Simulation summary

Formula	Symmetry	Case	Functional	avg. NN distance r$_{NN}$ [Å]	Average distance from the Ti site to its 8 nearest neighbors [Å]
Ti-Ni-Al compound TiNi$_{2}$Al$_{3}$	P4/mmm	in the unit cell of CoNi$_{2}$Al$_{3}$	r2SCAN	2.431	2.640